According to r2SCAN meta-GGA, hexagonal perovskite RbMgH3 (space group P63/mmc) has a highest polar longitudinal frequency of 1256 cm-1.